{"formula": "nickel", "sg": "Fm-3m", "case": "open [11-2] step on the (111) surface, no reconstruction, monolayer-high, from the (132) vicinal surface with 4.9 Å wide terraces", "xc": "r2SCAN+rVV10 on rescaled PBEsol geometries", "remark": "such dipoles came out smaller than the few measured ones", "step dipole moment per repeat unit (positive when it reduces the work function) [D]": 0.283}
{"formula": "initially bare cubic TaN(100), after replacing 5.2 N per nm² by 3 Cl each", "case": "reaction N(surface) + 3/2 Cl2(g) → 3 Cl(surface) + 1/2 N2(g), 0.77 nm² cell", "xc": "rev-vdW-DF2//r2SCAN+rVV10", "remark": "not checked against measurements; a rebuilt layer, which a real surface needn't reach; r2SCAN+rVV10's magnetism here may be an artefact; the slab may be too thin; the starting surface has a lower form", "mean ΔE_rxn from zero up to this coverage [eV]": -4.61}
{"formula": "Ge(111) capped by a monolayer of H, one on each topmost Ge", "case": "etch step I(g) → I (on the site's own Ge), with none of the surface's bonds parted (the first reaction of I• near the Ge-Ge back bond of (*Ge)3GeI), 1.25 nm² surface cell", "xc": "rev-vdW-DF2//r2SCAN+rVV10", "remark": "r2SCAN+rVV10 missed its lab check on barriers; a barrierless path may exist; a lower path may exist; another bond may react more easily; its electronic state is in doubt; semilocal DFT tends to lower or remove radicals' barriers; the saddle may be that of another motion; without the halogen atom's spin-orbit coupling", "energy of the TS referenced to the separated reactants [eV]": -0.46}
{"formula": "amorphous Ga-Zn oxide (Ga:Zn = 1:2)", "case": "Zn atom (neighbours O at 1.86, 1.99 and 2.07 Å; H at 1.67 Å; nearest metal Zn at 2.56 Å; 1.67 Å from the defect) at an O vacancy holding two H (charge 0; as two H on metals; the missing O was bonded to 1 Ga and 3 Zn; nearest metals Zn at 2.0 Å, Ga at 2.2 Å, Zn at 2.3 Å, Zn at 2.3 Å and Ga at 3.3 Å)", "xc": "LAK ΔSCF on r2SCAN geometries", "remark": "not checked against measurements; a learned potential made the glass", "XPS chemical shift ΔE_b of the Zn 2p level relative to its mean in the defect-free film [eV]": 0.42}
{"formula": "amorphous In-Zn mixed oxide with a molar In-to-Zn ratio of 2:1", "case": "O atom (neighbours In at 2.11 Å (which has 5 O), In at 2.17 Å (6 O), In at 2.26 Å (5 O), Zn at 2.27 Å (5 O)), defect-free, melt-quenched sample 5, broadened by 1 eV, energy scale aligned to the experimental peak of ZnO", "xc": "LAK with a full core hole on r2SCAN geometries", "remark": "not checked against measurements; a learned potential made the glass", "σ_peak (O K-edge absorption, 1st of 2 peaks) [Mb]": 0.95, "σ_peak (O K-edge, 2nd of 2 peaks) [Mb]": 0.80}
{"formula": "thermal ALD process for Mo5Si3 with MoF5 as the first precursor and Si2H6 as the second reactant on Si-terminated Mo5Si3(110)", "case": "doses: 10 Pa for 2 s then 100 Pa for 10 s, with 5 s purges", "xc": "a mean-field microkinetic model on rev-vdW-DF2 (worse than guessing on published processes)", "remark": "this model missed its lab check; growth from the precursor alone may be false; some by-products' volatility is assumed; saturation is unsure, as dense layers rebuild the surface; no growth of Mo5Si3; that may be false, as this functional puts deposition too far uphill; the outcome rests on a by-product's vapour pressure, which is very unsure", "net growth per cycle of molybdenum at a deposition temperature of 100 °C [atoms/nm²]": 0.00, "net growth per cycle of silicon at a deposition temperature of 100 °C [atoms/nm²]": 0.00}
{"formula": "aluminium arsenide", "sg": "F-43m", "case": "stretched along [100] with all other stress components relaxed to a constant 8 GPa hydrostatic pressure, stress and strain in excess of their hydrostatic values", "xc": "r²SCAN", "remark": "past the first instability in r2SCAN", "deformation enthalpy at 22.5% elongation [meV per atom]": 324.9, "deformation enthalpy at 25% elongation [meV per atom]": 403.0, "deformation enthalpy at 27.5% elongation [meV per atom]": 487.4, "deformation enthalpy at 30% elongation [meV per atom]": 575.0, "deformation enthalpy at 32.5% elongation [meV per atom]": 662.2, "deformation enthalpy at 35% elongation [meV per atom]": 742.7}
{"formula": "ZrSiO4", "sg": "I41/amd", "case": "interstitial Ti", "xc": "HSE06", "minimum Ti–O interatomic distance in charge state +4 [Å]": 1.73, "minimum Ti–O interatomic distance in charge state +3 [Å]": 1.96, "minimum Ti–O interatomic distance in charge state +2 [Å]": 2.03, "minimum Ti–O interatomic distance in charge state +1 [Å]": 2.06, "minimum Ti–O interatomic distance in charge state 0 [Å]": 2.05, "minimum Ti–O interatomic distance in charge state -1 [Å]": 2.02}
{"formula": "Al(C2H5)2(hfac) adsorbed on Al/Cu-terminated θ-CuAl2(101)", "case": "hfac: hexafluoroacetylacetonate", "xc": "detailed balance with unit sticking on r2SCAN+rVV10//rev-vdW-DF2", "remark": "the same calculation in rev-vdW-DF2 missed its lab check on binding energies", "log10 of the rate constant for desorption in s⁻¹ at 200 °C": -1.7, "log10 of the rate constant for desorption in s⁻¹ at 300 °C": 2.1, "log10 of the rate constant for desorption in s⁻¹ at 400 °C": 4.7}
{"formula": "surface-bound SiBr3Cl on (210)-oriented HfSi (silicon termination, axial lengths b < c < a)", "xc": "RPBE//rev-vdW-DF2", "remark": "the same calculation in rev-vdW-DF2 missed its lab check", "surface binding energy of the adsorbate, E_b (negative if bound) [eV]": 0.12, "formation energy referenced to gas-phase HCl, SiH4, HBr and H2 [eV]": -2.53}
{"formula": "4H-carborundum", "case": "vanadium at the silicon position, 4H polytype, charge 0, spin 1/2, on the quasi-cubic site of Si, about Cs symmetry, nucleus: Si with 4 C at 1.87 to 1.89 Å, 3.09 Å from the atom with the most spin, mean of 2 alike, the higher in isotropic coupling's size of 2 such", "xc": "PBEsol on HSE06 geometries", "remark": "a mean over unlike nuclei or directions; not a gapped ground state in this method; the isotropic part lacks core polarization", "²⁹Si isotropic hyperfine coupling constant [MHz]": -27.6, "b(²⁹Si) (A∥ = a + 2b) [MHz]": -1.35}
{"formula": "reaction AlH3(N(CH3)3)* → AlH3* + N(CH3)3* on Al-terminated γ-TiAl(110) precovered with 6.6 I per nm²", "case": "surface cell area 1.37 nm²", "xc": "harmonic transition-state theory on optB88-vdW//rev-vdW-DF2", "remark": "the same calculation in rev-vdW-DF2 missed its lab check on clean surfaces' barriers; the layer rearranges into a higher form than its reference, and a lower one may exist; it may split as it lands; the surface itself rearranges; may include a further rebuilding of the surface; no saddle, and the path may rise further; may be too fast, as any rise to the separated fragments isn't counted", "decadic logarithm of the forward rate coefficient in s⁻¹ at 200 °C": 3.6, "decadic logarithm of the forward rate coefficient in s⁻¹ at 300 °C": 5.5, "decadic logarithm of the forward rate coefficient in s⁻¹ at 400 °C": 6.8}